{"compound": "bismuth(III) selenide", "space_group": "P-3m1", "method": "HSE06+D3(BJ)", "theoretical energy band gap [eV]": 0.78, "experiment": "Bi2Se3 (tetradymite, R-3m): band gap 0.27 eV (298 K)"}
{"compound": "NbZr₅N₆", "space_group": "P-6m2", "method": "AM05", "theoretical energy band gap [eV]": 0.00}
{"compound": "Be₃MgS₂Te₂", "space_group": "Amm2", "method": "hybrid DFT (HSE06)", "theoretical energy band gap [eV]": 1.70}
{"compound": "GaAlSc₂N₄", "space_group": "R3m", "method": "DFT (LDA)", "theoretical energy band gap [eV]": 0.59}